DFT results

| compound | system | method | remark | result |
|---|---|---|---|---|
| pristine TiN(100) | reaction [CH3O]* + Mo(NtBu)2(NMe2)2 → NMe2* + [CH3O]Mo(NtBu)2(NMe2) (Mo(NtBu)2(NMe2)2 = bis(tert-butylimido)bis(dimethylamido)molybdenum) at a full inhibitor layer of trimethoxy(propyl)silane (bound by Si(nPr)(OMe)3 → SiC5H13O2* + CH3O*; 1.7 per nm²), less one molecule per cell,, 10 Pa gas pressure, 1.78 nm² cell | transition-state theory on r2SCAN+rVV10 | not checked against measurements; from a constrained structure, not a true saddle; in the adsorbed product the ligand only bridges to the surface; the constraint may raise the top; the products lie above the transition state; with estimated vibrations | log10 of the back-reaction rate constant in s⁻¹ at 250 °C 8.0 |
| amorphous HfO2 with 6.7 OH per nm² | reaction [C5H9O2]* + HfCp(NMe2)3 → NMe2* + [C5H9O2]Hf(C5H5)(NMe2)2* (HfCp(NMe2)3 = (cyclopentadienyl)tris(dimethylamido)hafnium) at a full inhibitor layer of pivalic acid (bound by tBuCOOH + OH* → C5H9O2* + H2O; 3.3 per nm²), less one molecule per cell,, 1.19 nm² cell, gas at 10 Pa | transition-state theory on r2SCAN+rVV10 | not checked against measurements; a product has no bond to the surface, and might desorb; an unconfirmed saddle; one patch of a glass that a learned potential made; with estimated vibrations | log10 of the back-reaction rate constant in s⁻¹ at 250 °C -4.0 |
| amorphous Si3N4 surface with 4.3 NH2 nm⁻² and 4.3 NH nm⁻² | reaction [C4H10N]H* + RuO4 → [C4H10N]ORuO2(OH)* at a full inhibitor layer of butylamine (bound by BuNH2 → C4H11N*; 1.7 per nm²), 10 Pa gas pressure, 1.16 nm² cell | transition-state theory on HSE06-D3(BJ)//r2SCAN+rVV10 | not checked against measurements; its edge-sharing tetrahedra may be unusually reactive; its electronic state is in doubt; one patch of a glass that a learned potential made; the slab has a lower form; with estimated vibrations | log10 of the back-reaction rate constant in s⁻¹ at 250 °C -14.2; log10 of the reactive uptake coefficient at 250 °C -3.2 |
| non-crystalline Al2O3 with 7.2 surface OH groups per square nanometer | reaction OH* + Hacac → acac* + H2O (Hacac = acetylacetone (enol)), 10 Pa gas pressure, 1.11 nm² cell | transition-state theory on r2SCAN+rVV10 | this method missed its lab check on sticking probabilities; one patch of a glass that a learned potential made; other bonds change too; the slab has a lower form | log10 of the back-reaction rate constant in s⁻¹ at 250 °C 9.9 |
| non-crystalline Ta2O5 with 4.7 surface OH groups per square nanometer | reaction O-H* + HfCpCl3 → O-Hf(C5H5)Cl2* + HCl (HfCpCl3 = trichloro(cyclopentadienyl)hafnium), 10 Pa gas pressure, 1.27 nm² cell | transition-state theory on r2SCAN+rVV10 | this method missed its lab check on sticking probabilities; one patch of a glass that a learned potential made; other bonds change too; the slab has a lower form; with estimated vibrations | log10 of the back-reaction rate constant in s⁻¹ at 250 °C 10.3; log10 of the reactive uptake coefficient at 250 °C 0.0 |
| clean (0001) surface of ruthenium | reaction Hf(NMe2)4 → C8H23HfN4* + H* (by C-H scission; Hf(NMe2)4 = tetrakis(dimethylamido)hafnium) at a full inhibitor layer of methoxytrimethylsilane (bound by SiMe3(OMe) → SiC4H11O* + ½ H2; 2.5 per nm²), less one molecule per cell,, 10 Pa gas pressure, 1.57 nm² cell | transition-state theory on optB88-vdW//r2SCAN+rVV10 | not checked against measurements; a higher saddle may lie on the way; an unconfirmed saddle; no path to this product was searched; the inhibitors move aside, over an unknown barrier; with estimated vibrations | log10 of the back-reaction rate constant in s⁻¹ at 250 °C 4.9 |
| clean (110) surface of tungsten | reaction MoOCl4 → MoOCl3* + Cl* at a full inhibitor layer of 3-hexyne (bound by hexyne → C6H9* + ½ H2; 3.4 per nm²), 10 Pa gas pressure, 1.48 nm² cell | transition-state theory on rev-vdW-DF2//r2SCAN+rVV10 | not checked against measurements; a product has no bond to the surface, and might desorb; each molecule is taken to wait as the bound ion; its electronic state is in doubt; with estimated vibrations | log10 of the back-reaction rate constant in s⁻¹ at 400 °C 4.6 |
| non-crystalline SiO2 with 4.1 surface OH groups per square nanometer | reaction [C11H19O2]* + RuO4 → [C11H19O2]O2RuO2* at a full inhibitor layer of 2,2,6,6-tetramethyl-3,5-heptanedione (enol) (bound by Hthd + OH* → C11H19O2* + H2O; 1.4 per nm²), less one molecule per cell,, 10 Pa gas pressure, 1.45 nm² cell | transition-state theory on HSE06-D3(BJ)//r2SCAN+rVV10 | not checked against measurements; an unconfirmed saddle; one patch of a glass that a learned potential made; other bonds change too; the slab has a lower form; with estimated vibrations | log10 of the back-reaction rate constant in s⁻¹ at 250 °C -6.5 |